DFT results

1. Pt2ZnGa2 (space group P-3m1), Ag substituting for Zn, 1 in 6: HSE06 substitution energy 1.29 eV